compound, symmetry, observed, functional, result
CsKTlCl3, P21/m, -, r2SCAN+rVV10 shifted to the HSE06 gap, refractive index n along [010] at λ = 589 nm 1.76; refractive index n for 589 nm light polarised nearly normal to the b–c plane 1.77; RI at 589 nm (4° from the c axis) 1.80
ThRa2S4, No. 55, -, r2SCAN+rVV10 shifted to the HSE06 gap, RI at 589 nm (along a) 2.30; refractive index n along [010] at λ = 589 nm 2.29; refractive index n in the crystallographic c direction at λ = 589 nm 2.35
Cu2TlRbBr4, No. 23, -, r2SCAN shifted to the HSE06 gap with spin–orbit coupling, RI at 589 nm (along a) 2.06; refractive index n along [010] at λ = 589 nm 2.03; refractive index n in the crystallographic c direction at λ = 589 nm 2.05
Mg4GeSi, No. 166, -, r2SCAN shifted to the HSE06 gap, ordinary index no at 589 nm (E ⊥ c) 4.58; refractive index n in the crystallographic c direction at λ = 589 nm 4.59
CuSe6Br2, No. 2, -, r2SCAN+rVV10 shifted to the HSE06 gap, n(589 nm) at 16° from the a axis 2.48; RI at 589 nm (28° from the c axis) 3.04; refractive index for 589 nm light polarised at an angle of 45° to the b-axis 3.26
InBiK2S4, No. 10, -, r2SCAN shifted to the HSE06 gap with spin–orbit coupling, n(589 nm) nearly ⊥ ab 2.63; refractive index n along [010] at λ = 589 nm 2.96; n(589 nm) at 3° from the a axis 2.97
GaKCl4, No. 62, -, r2SCAN+rVV10 shifted to the HSE06 gap, RI at 589 nm (along a) 1.67; refractive index n along [010] at λ = 589 nm 1.66; refractive index n in the crystallographic c direction at λ = 589 nm 1.66
InBiSeS2, No. 11, -, r2SCAN+rVV10 shifted to the HSE06 gap, RI at 589 nm (along a) 3.39; refractive index at 589 nm normal to the ab plane 3.92; refractive index n along [010] at λ = 589 nm 3.92
SnMnTl2F6, No. 148, -, r2SCAN+U shifted to the HSE06 gap, ordinary index no at 589 nm (E ⊥ c) 1.93; refractive index n in the crystallographic c direction at λ = 589 nm 1.98
AuKBr2, No. 166, -, r2SCAN+rVV10 shifted to the HSE06 gap, ordinary index no at 589 nm (E ⊥ c) 1.60; refractive index n in the crystallographic c direction at λ = 589 nm 1.85
KIF, No. 139, -, r2SCAN+rVV10 shifted to the HSE06 gap, ordinary index no at 589 nm (E ⊥ c) 1.68; refractive index n in the crystallographic c direction at λ = 589 nm 2.41
RbHSO4, No. 14, RbHSO4 (orthorhombic): refractive index 1.473 (at 589 nm); RbHSO4 (rhombic): refractive index 1.473 (single value listed), r2SCAN shifted to the HSE06 gap, refractive index n in the crystallographic c direction at λ = 589 nm 1.51; n(589 nm) for E ⊥ bc 1.52; refractive index n along [010] at λ = 589 nm 1.53